First-principles data

GFN1-xTB (tight binding) run on GaAl2As3 in Cm, Cm-ordered, unlike-pair fraction 39% finished: cell volume per atom = 22 Å3/atom
PBE run on Si3Al in I4/mmm, under 8 GPa pressure finished: cell volume per atom = 14 Å3/atom